DFT results

Q: What does r²SCAN give for monolayer GeS (SnS type) (polar initial guess, then relaxed) (remark: not checked against measurements)?
A: The armchair lattice parameter a_ac is 4.690 angstrom, the unit-cell length along the zig-zag direction is 3.535 angstrom, the geometric thickness (between the outermost planes of atomic centers) is 2.60 angstrom, the polar cation displacement along the armchair direction is 0.739 angstrom, the in-plane P_2D is 557 pC/m and the effective charge per metal atom averaged over the polar displacement is 3.9 e.

Task: estimate the GGA-PBEsol result for monolayer GeSe (SnS type) (ε_biaxial = -4%, optimised from a polar initial guess) (remark: not checked against measurements).
Answer: armchair lattice parameter a_ac 3.908 angstrom, unit-cell length along the zig-zag direction 3.786 angstrom, geometric thickness (between the outermost planes of atomic centers) 2.74 angstrom, polar cation displacement along the armchair direction 0.102 angstrom, in-plane P_2D 166 pC/m and effective charge per metal atom averaged over the polar displacement 7.5 e